Calculated properties

We ran r2SCAN on HSE06 geometries on Os incorporated on the Si sublattice (OsSi) in beta-silicon nitride (charge +2, spin 1, about Cs symmetry) (remark: the ground state is unsure) and found that its summed spin population Σρ(N) is 0.92 electrons, its summed spin population Σρ(Os) is 0.99 electrons and its summed spin population Σρ(Si) is 0.09 electrons.